First-principles data

La2TaNb3Ir4 (C222) was studied in GGA-PBEsol, where its bulk modulus B equals 164 GPa.